crystal  symmetry  system  functional  remark  result
amorphous Ga2O3  -  O atom (bonded to 2 Ga; to 3 Ga without the defect; 3.16 Å from the defect) at interstitial H (charge -1; as a hydroxyl; nearest metals Ga at 2.4 Å, Ga at 2.4 Å, Ga at 2.9 Å, Ga at 3.3 Å and Ga at 3.4 Å)  DFT-r2SCAN  not checked against measurements; a learned potential made the glass; metals trap two of the electrons; includes a lasting rearrangement of the glass; without the cell's charged background, about 0.2 eV higher per unit of positive charge; with the core hole its sign may differ  initial-state O 1s core-level shift (CLS) from the mean O binding energy in the defect-free film -0.90 eV; initial-state O 1s core-level shift (CLS) from the same atom's binding energy in the pristine structure -0.63 eV
a-InGaZnO₄ terminated by OH at an areal density of 6.9 nm⁻²  -  band of the bend of OH bonded to In and Zn (the lower in wavenumber of 2 such; one mode per cell) at the reacting site after the step O-H* + O-AlMe2* → (O)2AlMe* + CH4 (earlier: AlMe3 monomer binds at O-H and loses Me as CH4), cell area 1.2 nm²  r2SCAN+rVV10  such values missed their lab check in r2SCAN+rVV10; one small patch, and a learned potential made the glass; noisy force constants; the product may have lower forms; less sure, as it couples to atoms that were held  ν̃_harm 597 cm^-1
Ga on Hf's site near the interface of amorphous HfO2 on amorphous InGaZnO4  -  0.6 Å into the amorphous HfO2 from interface 2, at a site bonded to 8 O  TASK  one site in one model; the glass itself may hold the carrier; involves a charge at which the stack's own anions bond to each other; the same calculation in HSE06 missed its lab check  thermodynamic transition level ε(+1/-1) relative to the valence band maximum of amorphous InGaZnO₄ 0.62 eV
Hf₂Si₂O₅N₂ glass  -  reaction Hf-N + H2 → Hf-H + H-N of one molecule with one Hf-N bond, attack at Hf with 3 O and 4 N nearest neighbors, breaking a typical 2.22 Å bond to N, which has 4 Hf neighbors and bond angles of 94°, 112° and 113° with that bond  r2SCAN+rVV10  not checked against measurements; a learned potential made the glass; the search is unsure in glasses with a metal; includes a lasting rearrangement of the glass  energy of the unreacted molecule adjacent to the bond vs. the isolated molecule and guest-free glass -0.29 eV
Ti₃SiC₂  P6₃/mmc  O trapped at a vacancy of Ti, lowest of the inequivalent Ti sites, O coordinated by 3 Ti, one Si atom relocated from its own site to an Ti site, vacancy formation included, O from H₂O releasing H₂, removed Ti referenced to the pure element  DFT-r2SCAN  not checked against measurements  solution energy without ZPE correction 3.28 eV; dissolution energy including zero-point vibrational energy 3.06 eV
loss of one hydrogen atom from CH₃* to give CH₂* + H* on Mo(321) precovered with CH₃ at 7.2 per nm²  -  surface cell area 1.11 nm²  harmonic transition-state theory on rev-vdW-DF2  this method missed its lab check on clean surfaces' barriers; the search may have missed a lower arrangement of the layer  log10(k_f/s⁻¹) at 200 °C 9.9; log10(k_f/s⁻¹) at 300 °C 10.5; log10(k_f/s⁻¹) at 400 °C 10.9; log10 of the backward rate constant in site⁻¹ s⁻¹ at 300 °C and unit coverages 4.8
Au at the Mo(110)/TiN(111) coincidence interface with N-terminated TiN  -  A = 0.98 nm² per solute, coincidence lattice of 14:13 surface meshes, azimuthal rotation 0.8°, TiN strained by 0.2% and -2.7%  DFT-r2SCAN  this method missed its lab check; an idealized interface, with no sites tried inside the TiN; the fracture surfaces are metastable  Rice-Wang change in work of separation per solute atom, solute on the Mo fracture surface (negative if embrittling) -1.61 eV; ΔW_sep per unit area, solute staying with the Mo slab on separation -0.26 J m⁻²
Ge vacancy with added 3 H near the interface of pseudomorphic Si0.5Ge0.5 on Si(001)  -  at a depth of 3.5 Å in the Si₀.₅Ge₀.₅ from interface 1  DFT-HSE06  one site in one model  total spin magnetization in charge state +1 0.00 μB
aqueous-phase addition reaction [WO₄]²⁻ + C₆H₆O → [WO₃(C₆H₅O)(OH)]²⁻  -  ligand, in any protonation state: phenolate  ωB97M-V/SMD//B3LYP-D4 with 12 explicit outer waters plus a DLPNO-CCSD(T) correction found without them  not checked against measurements, and ωB97M-V/SMD's mean absolute error on binding constants is 2.5 log units  decimal logarithm of the equilibrium constant K at 25 °C -3.0
one adsorbed Mg atom on the bare (110) surface of InP  -  -  transition-state theory on r2SCAN+rVV10  this method missed its lab check on barriers; the adatom is metastable, as it's lower once it enters or rearranges the surface; the prefactor is assumed, and may be tenfold off  rate constant k_hop(25 °C) per path, easiest direction 1.1 s⁻¹; rate constant k_hop(100 °C) per path, easiest direction 410 s⁻¹; rate constant k_hop(250 °C) per path, easiest direction 350000 s⁻¹; rate constant k_hop(400 °C) per path, easiest direction 1.5e+07 s⁻¹
reaction Hf(N(CH3)2)(Cp)* → Hf(Cp)* + N(CH3)2* on Hf/N-terminated HfN(100)  -  -  rev-vdW-DF2  -  r(Hf···N) of the scissile bond in the transition structure 3.41 Å; abs(ν_imag) at the TS, rigid slab 164 cm^-1; q_Bader(ads) at the TS -0.50 e; change in forward activation energy on including zero-point energy -0.04 eV
β-Si₃N₄(0001) with a mixed termination of 6.0 OH nm⁻² and 6.0 NH nm⁻²  -  etch step (*N)2(*NH)Si(OH) + HF(g) + NH3(g) → (*N)2SiF(OH)···*NH2 + NH3(g) (HF adding across the Si-N back bond (to *NH), with NH3 as the proton's relay), 1.50 nm² surface cell  transition-state theory on rev-vdW-DF2//r2SCAN+rVV10  r2SCAN+rVV10 missed its lab check on barriers; a higher saddle may lie on the way; a lower path may exist; a proton is already shared or passed in the adsorbed state; the products lie above the transition state; the saddle covers only a later part of the step; the surface is metastable, as it has a lower form  log10 of the rate constant in s⁻¹ for passage from the adsorbed state through the TS at 25 °C -13.7; log10 of the rate constant in s⁻¹ for passage from the adsorbed state through the TS at 250 °C -2.2; log10 of the rate constant in s⁻¹ for passage from the adsorbed state through the TS at 600 °C 3.9
SiHI₂–H bond-breaking step SiH₂I₂* → SiHI₂* + H* on Si-terminated t-WSi₂(112) with 6.4 CH nm⁻² preadsorbed  -  surface cell area 1.24 nm²  r2SCAN+rVV10//rev-vdW-DF2  the same calculation in rev-vdW-DF2 missed its lab check on clean surfaces' barriers; the surface itself rearranges; the layer rearranges into a higher form than its reference, and a lower one may exist; the saddle is mainly another motion than the bond's breaking  forward activation barrier from the adsorbed reactant 0.72 eV; reverse E_a relative to isolated adsorbed products 1.59 eV; ΔE_a,app (covered − clean), with gas-phase reference states 0.51 eV
pristine Cu₂O(111)  -  Si atom (in H8NSi3; bonded to 3 H and N) of reacted trisilylamine (split into H8NSi3 (on Cu and O) and H (on Cu)), coverage = 0.81/nm2  PBEsol ΔSCF on r2SCAN+rVV10 geometries  not checked against measurements; another termination may be more stable; the surface is metastable, as it has a lower form; other products may be lower  ΔE_B(Si 2p3/2) relative to gaseous SiH₃(NSi₂H₆) (reference Si bound to 3 H and N) -0.84 eV
gas-phase protolysis Co(tmeda)Cl2 + H2O2 → Co(tmeda)(OOH)Cl + HCl  -  tmeda: tetramethylethylenediamine  collision-limit rate theory on ωB97M-V//ωB97X-D3(BJ)  this method missed its lab check on rates; no saddle was found, and the real rate may be far lower  log10 of the upper-bound bimolecular rate constant in cm³/(molecule·s) at 100 °C (high-pressure limit) -19.8; log10 of the upper-bound bimolecular rate constant in cm³/(molecule·s) at 200 °C (high-pressure limit) -17.7; log10 of the upper-bound bimolecular rate constant in cm³/(molecule·s) at 300 °C (high-pressure limit) -16.3; log10 of the upper-bound bimolecular rate constant in cm³/(molecule·s) at 400 °C (high-pressure limit) -15.3
SiH₃SiH* dissociation into SiH₃* + SiH* on ScSi(010) with a mixed Sc/Si termination (c < a < b)  -  -  RPBE//rev-vdW-DF2  the saddle has no imaginary mode on a rigid slab  forward activation barrier from the adsorbed reactant 0.37 eV